Calculated properties

Rb$_{2}$ReBr$_{6}$(111) [Fm-3m], 12.1 Å film
functional: revTPSS
remark: not the ground state
maximum site-projected spin moment: 2.350 Bohr magnetons

Tl2ReCl6 [Fm-3m]
functional: DFT-r2SCAN
remark: not the ground state
maximum site-projected spin moment: 2.038 Bohr magnetons